- K4TlPu3O12 in Fmmm: r2SCAN formation energy -2.35 eV per atom
- KEuHgSe3 in Cmcm, no. 63: r2SCAN+rVV10 formation energy -1.26 eV per atom